We ran G0W0@ωB97X-D3(BJ)//ωB97X-D3(BJ) on gaseous BH2(tBu) (name: (tert-butyl)borane) (remark: not checked against measurements) and found that its binding energy of occupied level 11 (counted from the highest, with levels of like energy grouped) is 22.4 eV and its binding energy of occupied level 12 (counted from the highest, with levels of like energy grouped) is 25.5 eV.